DFT (r2SCAN) run on CaH2CdO2Cl2 [P3m1] finished: V/N = 15.4 Å³ per atom
DFT (r2SCAN) run on Fr3CsCuBr3 [Amm2] finished: average bond length from Cs to its 6 closest atoms = 3.699 Å